Calculated properties

PtAuSn2 (space group P-3m1) / PBEsol+SOC / N(E) within ~0.2 eV of E<sub>F</sub> 0.490 states/eV per atom / average electron speed at the Fermi level 6.932 10⁵ m/s
Sr<sub>2</sub>TiNbO<sub>6</sub> (space group P4/mmm) / PBEsol / N(E) within ~0.2 eV of E<sub>F</sub> 0.191 states/eV per atom / G<sub>Hill</sub> 104.1 GPa / Hill-averaged Young's modulus 263.2 GPa / c<sub>11</sub> 374.4 GPa / c<sub>12</sub> 97.16 GPa / c<sub>13</sub> 93.99 GPa
AuCdIn<sub>8</sub> (space group C222) / RPBE / N(E) within ~0.2 eV of E<sub>F</sub> 0.423 states/eV per atom
TiCoCu2 (space group Pmmm), +1.5% uniaxial strain along [100] / PBE / N(E) within ~0.2 eV of E<sub>F</sub> 0.657 states/eV per atom / average electron speed at the Fermi level 3.021 10⁵ m/s / degree of spin polarisation around E<sub>F</sub> -20.95 % / highest spin magnetic moment among all atomic sites 0.581 Bohr magnetons / E(ε) − E(0) 1.353 meV atom⁻¹ / σ (uniaxial, tension positive) 2.037 GPa
SrTiNi<sub>2</sub>Zn (space group Amm2), under biaxial strain of -1% in the (001) plane / r²SCAN / N(E) within ~0.2 eV of E<sub>F</sub> 0.735 states/eV per atom / E(ε) − E(0) 0.837 meV atom⁻¹ / mean biaxial stress (tension positive) -0.683 GPa
CoFe (space group Cmmm), (001) in-plane biaxial strain of -3%, no out-of-plane cell relaxation / PBEsol / N(E) within ~0.2 eV of E<sub>F</sub> 0.959 states/eV per atom / degree of spin polarisation around E<sub>F</sub> -55.36 % / highest spin magnetic moment among all atomic sites 2.432 Bohr magnetons / E(ε) − E(0) 36.83 meV atom⁻¹ / mean biaxial stress (tension positive) -17.73 GPa; vs lab value: unstrained CoFe (Pm-3m): ordered moment = 2.9 μB (for Fe)
TaNbMo<sub>2</sub>As<sub>4</sub> (space group Pm), (001) in-plane biaxial strain of -3.6%, no out-of-plane cell relaxation / PBEsol / N(E) within ~0.2 eV of E<sub>F</sub> 0.539 states/eV per atom
RuCoNiSi<sub>6</sub> (space group I4mm) / TPSS / N(E) within ~0.2 eV of E<sub>F</sub> 0.389 states/eV per atom
TiAg (space group P4/nmm), fixed TiCd cell / PBEsol / N(E) within ~0.2 eV of E<sub>F</sub> 0.710 states/eV per atom / direction-averaged ω<sub>p</sub> 4.192 eV / Drude plasma frequency for light polarized in the basal plane 4.505 eV / Drude plasma frequency for light polarized along c 3.484 eV / product of resistivity and electron mean free path, averaged over directions 13.75 10⁻¹⁶ Ω m² / bulk resistivity × MFP, basal plane 13.36 10⁻¹⁶ Ω m²
TiAl3-type TaPd<sub>3</sub> / PBEsol / N(E) within ~0.2 eV of E<sub>F</sub> 0.354 states/eV per atom / average electron speed at the Fermi level 5.329 10⁵ m/s / direction-averaged ω<sub>p</sub> 4.459 eV / Drude plasma frequency for light polarized in the basal plane 4.658 eV / Drude plasma frequency for light polarized along c 4.032 eV / product of resistivity and electron mean free path, averaged over directions 14.94 10⁻¹⁶ Ω m²
AlCu (space group P2<sub>1</sub>/m), under biaxial strain of +1% in the (010) plane / PBEsol / N(E) within ~0.2 eV of E<sub>F</sub> 0.216 states/eV per atom / mean biaxial stress (tension positive) 1.824 GPa
TaW<sub>6</sub>Mo (space group R-3m), shear strain of +6.75% between the [0001] and [1-100] directions / LAK / N(E) within ~0.2 eV of E<sub>F</sub> 0.343 states/eV per atom / E(ε) − E(0) 34.87 meV atom⁻¹ / shear component of the stress tensor 9.915 GPa
Mn3ZnN (space group Pm-3m) / PW91 / N(E) within ~0.2 eV of E<sub>F</sub> 0.763 states/eV per atom / degree of spin polarisation around E<sub>F</sub> -17.91 % / highest spin magnetic moment among all atomic sites 1.219 Bohr magnetons; vs lab value: ordered moment = 1 μB (cubic, for Mn, 4.2 K, Mn II site)
B2 CoGa, +1.6% [111] uniaxial strain / revPBE+SOC / N(E) within ~0.2 eV of E<sub>F</sub> 0.612 states/eV per atom / average electron speed at the Fermi level 2.506 10⁵ m/s
AlIn<sub>3</sub>Sb<sub>2</sub>Bi<sub>2</sub> (space group Fmm2) / PBE / N(E) within ~0.2 eV of E<sub>F</sub> 0.298 states/eV per atom
BaSrZn<sub>2</sub>Ge<sub>2</sub> (space group P-6m2) / LAK / N(E) within ~0.2 eV of E<sub>F</sub> 0.261 states/eV per atom
Ge<sub>2</sub>SbGaTe<sub>5</sub> (space group P3m1), under biaxial strain of +3% in the (0001) plane / PBE (remark: doubtful) / N(E) within ~0.2 eV of E<sub>F</sub> 0.201 states/eV per atom
WTaAg<sub>2</sub> (space group Imm2), at 12 GPa / PBEsol (remark: doubtful: the cells may differ in a second way, such as a distortion that only some of them made, so their differences needn't come from the stated change) / N(E) within ~0.2 eV of E<sub>F</sub> 0.803 states/eV per atom / average electron speed at the Fermi level 3.603 10⁵ m/s
Mn6PtAl2 (space group P-62m), at 15 GPa / SCAN (remark: doubtful) / N(E) within ~0.2 eV of E<sub>F</sub> 0.988 states/eV per atom
ZrWC<sub>2</sub> (space group P-6m2), under biaxial strain of -1% in the (0001) plane / PBEsol / N(E) within ~0.2 eV of E<sub>F</sub> 0.637 states/eV per atom / average electron speed at the Fermi level 3.198 10⁵ m/s / E(ε) − E(0) 4.467 meV atom⁻¹ / mean biaxial stress (tension positive) -6.330 GPa
Co<sub>2</sub>IrSi<sub>6</sub> (space group P-3m1) / PBEsol / N(E) within ~0.2 eV of E<sub>F</sub> 0.319 states/eV per atom
YAu2Tl (space group Fm-3m), at 1 GPa / LDA / N(E) within ~0.2 eV of E<sub>F</sub> 0.446 states/eV per atom / average electron speed at the Fermi level 8.512 10⁵ m/s
PdCo<sub>3</sub>GeSi<sub>3</sub> (space group Pm) / r²SCAN / N(E) within ~0.2 eV of E<sub>F</sub> 0.270 states/eV per atom
WMo (space group Pmm2), +2.4% [010] uniaxial strain / rev-vdW-DF2 / N(E) within ~0.2 eV of E<sub>F</sub> 0.534 states/eV per atom
PdNiGe<sub>2</sub> (space group P2<sub>1</sub>/m), -1.5% [010] uniaxial strain / LDA / N(E) within ~0.2 eV of E<sub>F</sub> 0.355 states/eV per atom
Y<sub>6</sub>PbSn (space group P4/mmm) / LDA / N(E) within ~0.2 eV of E<sub>F</sub> 1.351 states/eV per atom
hcp Au (space group P6<sub>3</sub>/mmc) / LDA / N(E) within ~0.2 eV of E<sub>F</sub> 0.297 states/eV per atom / average electron speed at the Fermi level 12.93 10⁵ m/s / G<sub>Hill</sub> 32.35 GPa / Hill-averaged Young's modulus 91.89 GPa / E − E<sub>fcc</sub> 10.17 meV atom⁻¹ / Poisson's ratio from the Hill-averaged bulk and shear moduli 0.420; vs lab value: Au (Fm-3m): shear modulus = 27.8 GPa (298 K); Au (fcc, Fm-3m): Young's modulus = 80 GPa (293 K), Poisson's ratio = 0.42
rock salt SiC / r²SCAN / N(E) within ~0.2 eV of E<sub>F</sub> 0.084 states/eV per atom
Cu<sub>2</sub>PdSn (space group P2<sub>1</sub>/m), (001) in-plane biaxial strain of +1%, no out-of-plane cell relaxation / TPSS / N(E) within ~0.2 eV of E<sub>F</sub> 0.358 states/eV per atom
ZnIn5 (space group R32), +1% biaxial strain in the (0001) plane / optB88-vdW / N(E) within ~0.2 eV of E<sub>F</sub> 0.475 states/eV per atom / mean biaxial stress (tension positive) 0.542 GPa
RuNbO<sub>4</sub> (space group Cmmm), under biaxial strain of -1% in the (001) plane / PBEsol / N(E) within ~0.2 eV of E<sub>F</sub> 0.637 states/eV per atom / E(ε) − E(0) 2.309 meV atom⁻¹ / mean biaxial stress (tension positive) -3.410 GPa
InGa<sub>2</sub>AlSe<sub>6</sub> (space group R3), (0001) in-plane biaxial strain of +1.6%, no out-of-plane cell relaxation / PBE (remark: doubtful) / N(E) within ~0.2 eV of E<sub>F</sub> 0.017 states/eV per atom